crystal & space group & method & formation energy [eV atom⁻¹] \\
\hline
Hf4Mn7Bi4 & P-3m1 & r2SCAN & -0.07 \\